Formula, System, Theory, Remark, Result
a Si vacancy near the interface of SiO2 on the polar faces of 4H-SiC (model 3), "5.8 Å into the 4H-SiC from interface 1, the Si face, (0001), of 4H-SiC against SiO2, at a site bonded to 4 C, Fermi level at the VBM of 4H-SiC, against Si", r2SCAN, one site in one model; not checked against measurements, formation energy (charge -1) 8.58 eV; formation energy (charge -2) 10.69 eV; formation energy (charge -3) 13.25 eV; formation energy (charge -4) 16.28 eV
wurtzite ZnO(10-10) face after fluorination to 11.9 F atoms per nm², "Cl atom (in BCl2; bonded to B; one of 2 alike) of reacted BCl3 (split into BCl2 (on O) and Cl (on Zn)), surface coverage 0.75 nm⁻²", r²SCAN+rVV10, "the surface is metastable, as it has a lower form; other products may be lower", bond length Cl-B 1.75 Å; height above the adsorbate-free surface's top heavy atom 0.7 Å